Calculated properties

Formula  Space group  System  experiment  Method  Remark  E_form [eV atom⁻¹]
Pt₂ZrY  #38  -  -  MACE-MPA-0 (machine-learned potential)  -  -1.13
PdTa₂S₆  #12  isolated sheet, layer number N = 1  -  rev-vdW-DF2  -  -0.98
ilmenite-type MgGeO₃  #148  -  MgGeO3 (phase not stated): formation enthalpy -2.5046 eV/atom (298 K)  DFT-PBE  -  -2.11
ordered Zn₀.₇₅Cd₀.₂₅Te  #186  -  -  DFT-r2SCAN  doubtful: it includes the strain energy of another functional's geometry  -0.55
MgCdZn3S5  R3m  -  -  DFT-PBE  doubtful: it includes the strain energy of another functional's geometry  -0.87
ScYGeSiO₇  #1  -  -  MACE-MPA-0+D3(BJ) (machine-learned potential)  -  -3.11
orthorhombic GeS  #62  -  formation enthalpy -0.358 eV/atom (298 K)  DFT-r2SCAN  doubtful: it includes the strain energy of another functional's geometry  -0.27
Al₅Ni₂  #194  -  -  MACE-MPA-0 (machine-learned potential)  -  -0.42